Task: estimate the r²SCAN result for a Cu substitutional on Ni in Ba₂IrNiO₆ (No. 225) (1 of 4 replaced).
Answer: total spin moment ms of the cell 18.99 μ_B and largest atomic spin magnetic moment 1.735 μ_B

Q: What does MS0 give for neutral interstitial H in Fr₂PdH₆ (No. 225) (calculated in a cell of 36 atoms)?
A: The total spin moment ms of the cell is 1 μ_B.

Q: What does r²SCAN give for a P substitutional on S (site 1 of 2) in KS (dipotassium disulfide) (No. 189) (1 of 18 replaced)?
A: The total spin moment ms of the cell is 0.999 μ_B and the largest atomic spin magnetic moment is 0.287 μ_B.

Q: What does BEEF-vdW give for a neutral Co-site vacancy in IrCo (No. 141) (calculated in a cell of 36 atoms) (remark: doubtful)?
A: The total spin moment ms of the cell is 16.38 μ_B.